{"compound": "non-crystalline ZrF4", "system": "ligand transfer F* + TiCl4 → Cl* + TiFCl3, which hands Cl to a top Zr atom (originally bonded to 6 F), 1.39 nm² cell", "method": "r2SCAN+rVV10", "remark": "one site of one small amorphous model", "Cl-Zr distance at the transition state (a bond that the reaction forms) [Å]": 2.40, "Ti-F distance at the transition state (a bond that the reaction forms) [Å]": 1.86, "Ti-Cl distance at the transition state (a bond that the reaction breaks) [Å]": 3.06, "F-Zr distance at the transition state (a bond that the reaction breaks) [Å]": 2.22, "lower bound on the transition state's imaginary frequency [cm-1]": 31}